- gas-phase dissociative electron attachment e⁻ + GeMe3(CF3) → GeMe3 + CF3⁻: ωB97M-V//ωB97X-D3(BJ) (remark: not checked against measurements) thermochemical threshold energy at 0 K 1.77 eV
- α-cristobalite SiO2(101) with 4.9 single silanols per nm², band of the rock of CH3 bonded to O (4 modes per cell) at the reacting site after the step O-H* + Si(nPr)(OMe)3 → O-Si(nPr)(OMe)2* + MeOH, 1.6 nm² cell: r2SCAN+rVV10 (remark: such values missed their lab check in r2SCAN+rVV10; the product may have lower forms) harmonic wavenumber of the band's lowest mode 1173 cm-1, harmonic wavenumber of the band's highest mode 1209 cm-1
- the gas-phase dissociative ionization e⁻ + Cu(NH2) → Cu + NH2⁺ + 2 e⁻: B2GP-PLYP-D3(BJ)//ωB97X-D3(BJ) (remark: not checked against measurements) thermochemical threshold energy at 0 K 13.62 eV
- Mo substituting for one Ni atom at a depth of 1.6 Å in Ni/Si-terminated NiSi(010), axes b < a < c: rev-vdW-DF2 (remark: this method missed its lab check on pure metals) substitution energy (Mo taken from solid Mo, Ni returned to ferromagnetic solid Ni) 1.17 eV, segregation energy (from the like site 5.0 Å deep, negative if this site is favored) -0.53 eV
- bare TiN(100), reaction RuO4 → RuO3* + O* at a full inhibitor layer of bis(dimethylamino)dimethylsilane (bound by SiMe2(NMe2)2 → SiC4H12N* + C2H6N*; 1.1 per nm²), less one molecule per cell,, 1.78 nm² cell, gas at 10 Pa: transition-state theory on rev-vdW-DF2//r2SCAN+rVV10 (remark: not checked against measurements; from a constrained structure, not a true saddle; its electronic state is in doubt; other bonds change too; with estimated vibrations) log10 of the reverse rate constant in s⁻¹ (250 °C) -2.2, log10 of the reaction probability per collision (250 °C) 0.0
- InGaZnO4 in the amorphous phase, O atom (neighbours Ga at 1.83 Å (which has 4 O), Ga at 1.87 Å (4 O), In at 2.17 Å (6 O)), defect-free, quenched sample 7, 1 eV broadening, energy scale calibrated to ZnO's measured peak: r2SCAN with a full core hole (remark: not checked against measurements; a learned potential made the glass) peak cross-section of the O K-edge absorption (1st of 2 peaks) 0.93 Mb, peak cross-section of the O K-edge absorption (2nd of 2 peaks) 0.40 Mb
- baddeleyite-type HfO2, Ru(Hf), net spin 3 μB at charge +1 and 2 μB at charge 0: DD-r2SCAN (remark: the host also self-traps holes; such values missed their lab check) vertical emission energy if radiative (hole capture at charge 0) 1.40 eV, vertical photoionization energy (hole release from charge +1) 3.07 eV
- wurtzite ZnO containing 33.3 at.% magnesium relative to total cations, (0001) film at +2% biaxial strain, one quasi-random Zn32Mg16O48 cell: r2SCAN+rVV10 (remark: not checked against measurements) lattice constant a 3.304 Å, lattice constant c 5.031 Å